| Crystal | Space group | System | Theory | Formation enthalpy [eV per atom] | observed |
|---|---|---|---|---|---|
| BaK2Po2 | P-3m1 | - | r²SCAN | -1.36 | - |
| CrN | P63/mmc | ISPIN = 1 | GGA-PBE | -0.31 | CrN (Fm-3m): formation enthalpy -123.1 kJ/mol (298 K) |
| LiScPdIn | F-43m | - | GGA-PBE | -0.63 | - |
| LuY2O4I | Cmcm | - | HSE | -3.36 | - |
| CuFHO | P212121 | - | r²SCAN | -1.30 | - |
| F4MnNi | Cmmm | - | HSE | -2.69 | - |
| RuSi3P3 | Cm | - | r²SCAN | -0.33 | - |
| Hg3O | P42/ncm | - | r2SCAN+rVV10 | -0.15 | - |
| BaF7V2 | C2/c | - | r²SCAN | -3.54 | - |
| GeAs | R3m | - | r2SCAN+D4 | 0.11 | - |
| Cl3Y | P63/mmc | - | r2SCAN+rVV10 | -2.58 | Cl3Y (C2/m): formation enthalpy -1000 kJ/mol (single crystal, 298 K) |
| InCl3 | Cmc21 | - | GGA-PBE | -1.16 | InCl3 (C2/m): formation enthalpy -128.4 kcal/mol (298 K) |